Calculated properties

Within DFT-HSE06, aluminum incorporated on the silicon sublattice in β-silicon nitride (charge 0, spin 1/2, about Cs symmetry, nucleus: N with 2 Si at 1.77 Å and 1 Al at 1.91 Å, with the most spin) is found to have an a_iso(¹⁴N) of 24.4 MHz, a ¹⁴N dipolar HFCC A_dip (A∥ = A_iso + 2A_dip) of 34.0 MHz, a quadrupolar coupling constant C_Q for nitrogen-14 of 3.93 MHz, a nuclear quadrupole coupling asymmetry η of 0.51, a spin-up minus spin-down electron count in the atom's Voronoi cell of 0.685 electrons and a N_s↑ − N_s↓ in the atom's PAW sphere of 0.018 electrons.